Calculated properties

With DFT (r2SCAN), we obtain for MoSi2 in No. 139 a lattice constant a of 3.204 Å and a lattice parameter c of 7.823 Å. Experimentally, it has a = 3.2, c = 7.86 Å (C11b).